Q: What does DFT (PBEsol) give for the band of the symmetric C-H stretch of CH3 bonded to C (one mode per cell) at the reacting site after the step Si-H* + Si(nPr)Cl3 → Si-Si(nPr)Cl2* + HCl on Si(100)-(2×1) with the dangling bond of each dimer atom saturated by H (1.2 nm² cell) (remark: not checked against measurements; the product may have lower forms; rough, from few k-points)?
A: The IR intensity per cell summed over both in-plane directions is 21 km/mol.

Q: What does r2SCAN+rVV10 give for the band of the bend of OH bonded to Si (mixed with the Si-O stretch of OH bonded to Si; motion of the slab's own bonds; 4 modes per cell) at the reacting site before the step O-H* + SiMe2(NMe2)2 → O-SiMe(NMe2)2* + CH4 on α-cristobalite SiO$_2$(101) slab bearing 4.9 single silanols (≡Si-OH) per square nanometer of surface (1.6 nm² cell) (remark: not checked against measurements)?
A: The infrared intensity per cell for polarization perpendicular to the surface is 130 km/mol.